Na3TiCo2O6 (C2/m) by DFT-r2SCAN => volume 10.3 Å³/atom